binary-encounter-Bethe (BEB) theory on G0W0 levels//ωB97X-D3(BJ) predicts that gaseous TMDSO (name: 1,1,3,3-tetramethyldisiloxane) (remark: not checked against measurements) has a total electron-impact ionization cross section at 12 eV of 0.401 Å², a total electron-impact ionization cross section at 15 eV of 2.33 Å², a total electron-impact ionization cross section at 20 eV of 7.52 Å², a total electron-impact ionization cross section at 30 eV of 14.8 Å², a total electron-impact ionization cross section at 50 eV of 20.4 Å² and a total electron-impact ionization cross section at 70 eV of 21.4 Å².
binary-encounter-Bethe (BEB) theory on G0W0 levels//ωB97X-D3(BJ) gives gaseous BCl2(OiPr) (name: dichloro(isopropoxy)borane) (remark: not checked against measurements) a total electron-impact ionization cross section at 12 eV of 0.0829 Å², a total electron-impact ionization cross section at 15 eV of 1.70 Å², a total electron-impact ionization cross section at 20 eV of 5.78 Å², a total electron-impact ionization cross section at 30 eV of 11.9 Å², a total electron-impact ionization cross section at 50 eV of 17.0 Å² and a total electron-impact ionization cross section at 70 eV of 18.1 Å².
binary-encounter-Bethe (BEB) theory on G0W0 levels//ωB97X-D3(BJ) predicts that gaseous c-C4H8 (name: cyclobutane) (remark: not checked against measurements) has a total electron-impact ionization cross section at 12 eV of 0.166 Å², a total electron-impact ionization cross section at 15 eV of 1.36 Å², a total electron-impact ionization cross section at 20 eV of 3.84 Å², a total electron-impact ionization cross section at 30 eV of 7.64 Å², a total electron-impact ionization cross section at 50 eV of 10.7 Å² and a total electron-impact ionization cross section at 70 eV of 11.3 Å².
binary-encounter-Bethe (BEB) theory on G0W0 levels//ωB97X-D3(BJ) predicts that gaseous BCl3(NHMe2) (name: trichloro(dimethylamine)boron) (remark: not checked against measurements) has a total electron-impact ionization cross section at 12 eV of 0.617 Å², a total electron-impact ionization cross section at 15 eV of 2.96 Å², a total electron-impact ionization cross section at 20 eV of 7.68 Å², a total electron-impact ionization cross section at 30 eV of 14.4 Å², a total electron-impact ionization cross section at 50 eV of 19.9 Å² and a total electron-impact ionization cross section at 70 eV of 20.8 Å².
binary-encounter-Bethe (BEB) theory on G0W0 levels//ωB97X-D3(BJ) predicts that gaseous CoHF2 (name: difluorohydridocobalt) (remark: not checked against measurements) has a total electron-impact ionization cross section at 12 eV of 0.00712 Å², a total electron-impact ionization cross section at 15 eV of 0.186 Å², a total electron-impact ionization cross section at 20 eV of 1.28 Å², a total electron-impact ionization cross section at 30 eV of 3.07 Å², a total electron-impact ionization cross section at 50 eV of 4.95 Å² and a total electron-impact ionization cross section at 70 eV of 5.77 Å².
binary-encounter-Bethe (BEB) theory on G0W0 levels//ωB97X-D3(BJ) gives gaseous SiCl3(NH2) (name: aminotrichlorosilane) (remark: not checked against measurements) a total electron-impact ionization cross section at 12 eV of 0.123 Å², a total electron-impact ionization cross section at 15 eV of 1.80 Å², a total electron-impact ionization cross section at 20 eV of 5.47 Å², a total electron-impact ionization cross section at 30 eV of 10.5 Å², a total electron-impact ionization cross section at 50 eV of 14.6 Å² and a total electron-impact ionization cross section at 70 eV of 15.3 Å².
binary-encounter-Bethe (BEB) theory on Hartree-Fock orbitals with an ωB97M-V threshold gives gaseous IrF (name: iridium monofluoride) (remark: not checked against measurements; its ionization threshold is unsure) a total electron-impact ionization cross section at 12 eV of 0.437 Å², a total electron-impact ionization cross section at 15 eV of 1.31 Å², a total electron-impact ionization cross section at 20 eV of 2.80 Å², a total electron-impact ionization cross section at 30 eV of 4.85 Å² and a total electron-impact ionization cross section at 50 eV of 6.52 Å².
binary-encounter-Bethe (BEB) theory on Hartree-Fock orbitals with an ωB97M-V threshold predicts that gaseous IrOF2 (name: difluorooxoiridium) (remark: not checked against measurements) has a total electron-impact ionization cross section at 12 eV of 0.0348 Å².
binary-encounter-Bethe (BEB) theory on G0W0 levels//ωB97X-D3(BJ) predicts that gaseous LaCl2(OtBu) (name: (tert-butoxo)dichlorolanthanum) (remark: not checked against measurements) has a total electron-impact ionization cross section at 12 eV of 0.918 Å², a total electron-impact ionization cross section at 15 eV of 4.26 Å², a total electron-impact ionization cross section at 20 eV of 10.2 Å², a total electron-impact ionization cross section at 30 eV of 18.3 Å², a total electron-impact ionization cross section at 50 eV of 24.8 Å² and a total electron-impact ionization cross section at 70 eV of 26.0 Å².
binary-encounter-Bethe (BEB) theory on Hartree-Fock orbitals with an ωB97M-V threshold gives gaseous RhClBr (name: bromochlororhodium) (remark: not checked against measurements) a total electron-impact ionization cross section at 12 eV of 0.348 Å².
binary-encounter-Bethe (BEB) theory on G0W0 levels//ωB97X-D3(BJ) predicts that gaseous Si3Cl8 (name: octachlorotrisilane) (remark: not checked against measurements) has a total electron-impact ionization cross section at 12 eV of 0.294 Å², a total electron-impact ionization cross section at 15 eV of 4.03 Å², a total electron-impact ionization cross section at 20 eV of 12.8 Å², a total electron-impact ionization cross section at 30 eV of 24.5 Å², a total electron-impact ionization cross section at 50 eV of 33.4 Å² and a total electron-impact ionization cross section at 70 eV of 34.7 Å².
binary-encounter-Bethe (BEB) theory on Hartree-Fock orbitals with an ωB97M-V threshold gives gaseous Ta(O)H(OiPr)2 (name: hydridodiisopropoxooxotantalum) (remark: not checked against measurements) a total electron-impact ionization cross section at 12 eV of 0.137 Å² and a total electron-impact ionization cross section at 15 eV of 1.51 Å².
binary-encounter-Bethe (BEB) theory on G0W0 levels//ωB97X-D3(BJ) predicts that gaseous SH (name: sulfanyl radical) (remark: not checked against measurements) has a total electron-impact ionization cross section at 12 eV of 0.224 Å², a total electron-impact ionization cross section at 15 eV of 0.851 Å², a total electron-impact ionization cross section at 20 eV of 1.94 Å², a total electron-impact ionization cross section at 30 eV of 3.30 Å², a total electron-impact ionization cross section at 50 eV of 4.20 Å² and a total electron-impact ionization cross section at 70 eV of 4.24 Å².
binary-encounter-Bethe (BEB) theory on G0W0 levels//ωB97X-D3(BJ) gives gaseous ZnHCl (name: chlorohydridozinc) (remark: not checked against measurements) a total electron-impact ionization cross section at 12 eV of 0.0674 Å², a total electron-impact ionization cross section at 15 eV of 1.05 Å², a total electron-impact ionization cross section at 20 eV of 2.60 Å², a total electron-impact ionization cross section at 30 eV of 4.74 Å², a total electron-impact ionization cross section at 50 eV of 6.44 Å² and a total electron-impact ionization cross section at 70 eV of 6.82 Å².
binary-encounter-Bethe (BEB) theory on G0W0 levels//ωB97X-D3(BJ) gives gaseous POCl2 (name: dichlorooxophosphorus) (remark: not checked against measurements) a total electron-impact ionization cross section at 12 eV of 0.0994 Å², a total electron-impact ionization cross section at 15 eV of 1.02 Å², a total electron-impact ionization cross section at 20 eV of 3.47 Å², a total electron-impact ionization cross section at 30 eV of 7.02 Å², a total electron-impact ionization cross section at 50 eV of 10.1 Å² and a total electron-impact ionization cross section at 70 eV of 10.8 Å².
binary-encounter-Bethe (BEB) theory on Hartree-Fock orbitals with an ωB97M-V threshold gives gaseous PtBr2 (name: platinum dibromide) (remark: not checked against measurements) a total electron-impact ionization cross section at 12 eV of 0.249 Å².
binary-encounter-Bethe (BEB) theory on G0W0 levels//ωB97X-D3(BJ) gives gaseous BCl2(dmae) (name: dichloro(2-dimethylaminoethoxy)borane) (remark: not checked against measurements) a total electron-impact ionization cross section at 12 eV of 0.723 Å², a total electron-impact ionization cross section at 15 eV of 3.02 Å², a total electron-impact ionization cross section at 20 eV of 8.07 Å², a total electron-impact ionization cross section at 30 eV of 15.7 Å², a total electron-impact ionization cross section at 50 eV of 22.2 Å² and a total electron-impact ionization cross section at 70 eV of 23.6 Å².
binary-encounter-Bethe (BEB) theory on G0W0 levels//ωB97X-D3(BJ) gives gaseous SiO(OH) (name: hydroxooxosilicon) (remark: not checked against measurements) a total electron-impact ionization cross section at 12 eV of 0.118 Å², a total electron-impact ionization cross section at 15 eV of 0.765 Å², a total electron-impact ionization cross section at 20 eV of 2.13 Å², a total electron-impact ionization cross section at 30 eV of 4.12 Å², a total electron-impact ionization cross section at 50 eV of 5.93 Å² and a total electron-impact ionization cross section at 70 eV of 6.45 Å².
binary-encounter-Bethe (BEB) theory on G0W0 levels//ωB97X-D3(BJ) predicts that gaseous CrOF2 (name: difluorooxochromium) (remark: not checked against measurements) has a total electron-impact ionization cross section at 12 eV of 0.00442 Å², a total electron-impact ionization cross section at 15 eV of 0.146 Å², a total electron-impact ionization cross section at 20 eV of 1.35 Å², a total electron-impact ionization cross section at 30 eV of 3.44 Å², a total electron-impact ionization cross section at 50 eV of 5.65 Å² and a total electron-impact ionization cross section at 70 eV of 6.60 Å².
binary-encounter-Bethe (BEB) theory on G0W0 levels//ωB97X-D3(BJ) predicts that gaseous HCOOH (name: formic acid) (remark: not checked against measurements) has a total electron-impact ionization cross section at 12 eV of 0.0199 Å², a total electron-impact ionization cross section at 15 eV of 0.312 Å², a total electron-impact ionization cross section at 20 eV of 1.20 Å², a total electron-impact ionization cross section at 30 eV of 2.89 Å², a total electron-impact ionization cross section at 50 eV of 4.63 Å² and a total electron-impact ionization cross section at 70 eV of 5.25 Å².
binary-encounter-Bethe (BEB) theory on G0W0 levels//ωB97X-D3(BJ) gives gaseous Al(OiPr)3 (name: triisopropoxoaluminium) (remark: not checked against measurements) a total electron-impact ionization cross section at 12 eV of 0.737 Å², a total electron-impact ionization cross section at 15 eV of 3.65 Å², a total electron-impact ionization cross section at 20 eV of 11.2 Å², a total electron-impact ionization cross section at 30 eV of 22.4 Å², a total electron-impact ionization cross section at 50 eV of 31.9 Å² and a total electron-impact ionization cross section at 70 eV of 34.1 Å².
binary-encounter-Bethe (BEB) theory on G0W0 levels//ωB97X-D3(BJ) predicts that gaseous CCl2BrI (name: bromodichloroiodomethane) (remark: not checked against measurements) has a total electron-impact ionization cross section at 12 eV of 0.976 Å², a total electron-impact ionization cross section at 15 eV of 3.76 Å², a total electron-impact ionization cross section at 20 eV of 8.19 Å², a total electron-impact ionization cross section at 30 eV of 13.8 Å², a total electron-impact ionization cross section at 50 eV of 17.7 Å² and a total electron-impact ionization cross section at 70 eV of 18.0 Å².
binary-encounter-Bethe (BEB) theory on G0W0 levels//ωB97X-D3(BJ) predicts that gaseous NHMe (name: methylaminyl radical) (remark: not checked against measurements) has a total electron-impact ionization cross section at 12 eV of 0.126 Å², a total electron-impact ionization cross section at 15 eV of 0.535 Å², a total electron-impact ionization cross section at 20 eV of 1.67 Å², a total electron-impact ionization cross section at 30 eV of 3.45 Å², a total electron-impact ionization cross section at 50 eV of 5.02 Å² and a total electron-impact ionization cross section at 70 eV of 5.41 Å².
binary-encounter-Bethe (BEB) theory on G0W0 levels//ωB97X-D3(BJ) predicts that gaseous AlMe3 (name: trimethylaluminium (TMA)) (remark: not checked against measurements) has a total electron-impact ionization cross section at 12 eV of 0.537 Å², a total electron-impact ionization cross section at 15 eV of 2.01 Å², a total electron-impact ionization cross section at 20 eV of 5.35 Å², a total electron-impact ionization cross section at 30 eV of 9.76 Å², a total electron-impact ionization cross section at 50 eV of 12.9 Å² and a total electron-impact ionization cross section at 70 eV of 13.3 Å².